As_{Sb} in cubic TaRuSb (F-43m, No. 216) (at the defect's most favorable μ limit) was studied in r2SCAN with HSE06 band edges, where its defect formation energy at the valence band maximum (q = 0) equals 0.23 eV.
Hg_{In} in orthorhombic CuHg2InS4 (Pmn21, No. 31) (at the defect's most favorable μ limit) was studied in r2SCAN with HSE06 band edges, where its defect formation energy at the valence band maximum (q = +1) equals 1.23 eV, its defect formation energy at the valence band maximum (q = 0) equals 0.90 eV and its defect formation energy at the valence band maximum (q = -1) equals 0.93 eV.
Zr_{Y} in orthorhombic BaYAgSe3 (Cmcm, No. 63) (at the defect's most favorable μ limit) was studied in r2SCAN+rVV10 with HSE06 band edges (remark: further charges may be stable), where its defect formation energy at the valence band maximum (q = +1) equals -0.31 eV, its defect formation energy at the valence band maximum (q = 0) equals 1.11 eV and its defect formation energy at the valence band maximum (q = -1) equals 3.48 eV.
Within r2SCAN+rVV10 with HSE06 band edges, In on Ca's site in Ca3In2As4 (Pnnm) (site 2a at 0 0 0, in the growth that favours it most) is found to have a defect formation energy at the valence band maximum (q = +1) of 0.66 eV and a defect formation energy at the valence band maximum (q = -1) of 1.94 eV.